Computed values

rhombohedral NbLiO₃(112̄0) surface (space group R3c, #161), slab thickness = 7.8 Å by WC (remark: doubtful: it includes the strain energy of another functional's geometry) → E_surf 1.29 J m⁻²
B2 RuTi(1 1 0) surface, slab thickness = 6.5 Å by DFT-PBEsol (remark: doubtful: it includes the strain energy of another functional's geometry) → E_surf 2.87 J m⁻²
PdPtSi₂(0 1 0) surface (space group P2₁/m, #11), slab thickness = 3.6 Å by PET-MAD-S 1.6 (machine-learned potential) → E_surf 1.26 J m⁻²
NiPtCoMn(1 1 0) surface (space group Pmm2, #25), slab thickness = 6.4 Å by DFT-PBE (remark: doubtful: it includes the strain energy of another functional's geometry) → E_surf 1.91 J m⁻²
TiSi(1 0 0) surface (space group Cmmm, #65), slab thickness = 5.4 Å by DFT (r2SCAN) → E_surf 1.68 J m⁻²
NiTiGe(0 1 0) surface (space group Pnma, #62), slab thickness = 3.8 Å by SevenNet-l3i5 (machine-learned potential) → E_surf 1.53 J m⁻²
Au₅Pt(1 0 0) surface (space group C2/m, #12), slab thickness = 14.2 Å by EAM (force field) → E_surf 0.33 J m⁻²
Ga₂InP₃(1 1 0) surface (space group Cmc2₁, #36), slab thickness = 7.7 Å by WC (remark: doubtful: it includes the strain energy of another functional's geometry) → E_surf 0.68 J m⁻²
ZrVP (space group Pnma), (001) surface, 3.9 Å film by PET-MAD-S 1.6 (machine-learned potential) → E_surf 2.35 J m⁻²
CuLiO(1 1 0) surface (space group I4/mmm, #139), slab thickness = 12.0 Å by DFT-PBEsol (remark: doubtful: it includes the strain energy of another functional's geometry) → E_surf 0.42 J m⁻²
WMo2Si6 (space group C222), (001) surface, 19.8 Å film by SevenNet-0 (machine-learned potential) → E_surf 0.94 J m⁻²
Ni₂CoSi₆(1 0 0) surface (space group Immm, #71), slab thickness = 5.7 Å by vdW-DF-C09 (remark: doubtful: it includes the strain energy of another functional's geometry) → E_surf 1.95 J m⁻²